Simulation summary

* Ti₂AlAg₂S₆ [C2/m]: r²SCAN shifted to the HSE06 gap calculated onset above band gap 0.13 eV, onset of direct absorption at 10 per μm 2.05 eV, efficiency of an ideal solar cell 0.5 μm thick by direct absorption 28.8 %